Computed values

r²SCAN gives Cs$_4$Hg$_2$Pb$_9$ (I4mm, #107) a net spin moment of 0.00 Bohr magnetons per atom.